{"compound": "reduced-density amorphous InGaZnO₄ (ρ = 5.24 g cm⁻³)", "system": "O atom (bonded to 1 In and 2 Zn; to 2 In and 1 Zn without the defect; 2.63 Å from the defect) at an O vacancy holding one H (charge +1; as H on metal; the missing O was bonded to 1 In, 1 Ga and 1 Zn; nearest metals In at 2.1 Å, Zn at 2.4 Å, Ga at 3.3 Å, In at 3.5 Å and Zn at 3.7 Å)", "method": "DFT (r2SCAN)", "remark": "not checked against measurements; a learned potential made the glass; includes a lasting rearrangement of the glass; without the cell's charged background, about 0.2 eV higher per unit of positive charge; with the core hole its sign may differ", "initial-state O 1s core-level shift (CLS) from the mean O binding energy in the defect-free film [eV]": -0.05, "initial-state oxygen 1s core-electron binding energy minus that of the same atom without the defect [eV]": -0.33}